Compound; System; Method; Remark; Result
clean TiN(100); "reaction Mo(PhEt)2 → C16H19Mo* + H* (by C-H scission, on the surface's metal atoms; Mo(PhEt)2 = bis(ethylbenzene)molybdenum) at a full inhibitor layer of trimethoxy(propyl)silane (bound by Si(nPr)(OMe)3 → SiC5H13O2* + CH3O*; 1.7 per nm²), less one molecule per cell,, 1.78 nm² surface unit cell, gas-phase pressure of 10 Pa"; transition-state theory on r2SCAN+rVV10; "not checked against measurements; an unconfirmed saddle; its electronic state is in doubt; with estimated vibrations"; "kB T² d ln k/dT for the reaction from the adsorbed state at 250 °C 1.06 eV; base-10 logarithm of the Arrhenius A factor for reaction from the adsorbed precursor state in s⁻¹ at 250 °C 12.8; decadic logarithm of the rate coefficient in s⁻¹ for reaction out of the adsorbed state at 250 °C 2.6; lg(k_rev/s⁻¹), T = 250 °C -2.5; lg of the reactive collision probability at the surface at 250 °C -7.4"
SiOCH, modeled as methylated amorphous SiO2 with 2.8 Si-CH3 and 1.4 OH per nm²; reaction OH* + OctPO3H2 → C8H18O3P* + H2O (OctPO3H2 = octylphosphonic acid), 2.90 nm² surface unit cell, gas-phase pressure of 10 Pa; transition-state theory on r2SCAN+rVV10; "this method missed its lab check on sticking probabilities; one patch of a glass that a learned potential made; the slab may have a lower form"; "kB T² d ln k/dT for the reaction from the adsorbed state at 250 °C 0.77 eV; base-10 logarithm of the Arrhenius A factor for reaction from the adsorbed precursor state in s⁻¹ at 250 °C 11.6; decadic logarithm of the rate coefficient in s⁻¹ for reaction out of the adsorbed state at 250 °C 4.2; lg(k_rev/s⁻¹), T = 250 °C 8.2; lg of the reactive collision probability at the surface at 250 °C -3.2"
bare W(110) slab; "reaction HfCp(NMe2)3 → C11H22HfN3* + H* (by C-H scission; HfCp(NMe2)3 = (cyclopentadienyl)tris(dimethylamido)hafnium) at a full inhibitor layer of C6H6 (bound by C6H6 → C6H5* + ½ H2; 2.7 per nm²), 1.48 nm² surface unit cell, gas-phase pressure of 10 Pa"; transition-state theory on r2SCAN+rVV10; "not checked against measurements; with estimated vibrations"; "kB T² d ln k/dT for the reaction from the adsorbed state at 250 °C 1.40 eV; base-10 logarithm of the Arrhenius A factor for reaction from the adsorbed precursor state in s⁻¹ at 250 °C 8.2; decadic logarithm of the rate coefficient in s⁻¹ for reaction out of the adsorbed state at 250 °C -5.3; lg of the reactive collision probability at the surface at 250 °C -16.7"
amorphous HfO2 with 6.7×10¹⁴ OH/cm²; reaction O-H* + Hf(NO3)4 → O-Hf(NO3)3* + HNO3, 1.19 nm² surface unit cell, gas-phase pressure of 10 Pa; transition-state theory on HSE06-D3(BJ)//r2SCAN+rVV10; "r2SCAN+rVV10 missed its lab check on sticking probabilities; a lower, reacted state exists; one patch of a glass that a learned potential made"; "kB T² d ln k/dT for the reaction from the adsorbed state at 250 °C 1.00 eV; decadic logarithm of the rate coefficient in s⁻¹ for reaction out of the adsorbed state at 250 °C 3.4; lg(k_rev/s⁻¹), T = 250 °C 9.7; lg of the reactive collision probability at the surface at 250 °C 0.0"